Simulation summary

Task: estimate the ωB97M-V//r2SCAN+rVV10 result for the etch step (*Si)2(*SiH)Si(OH) + H2O(g) → (*Si)(*SiH)Si(OH)2 + *SiH (H2O breaking the Si-Si back bond) on silicon (100)-(2×1) whose dimers each hold one OH and one hydrogen, with all OH on the same side of the row (1.18 nm² surface cell) (remark: not checked against measurements).
Answer: adsorption energy of the unreacted molecule (negative = exothermic) -0.63 eV and energy of reaction, separated reactants to product -0.63 eV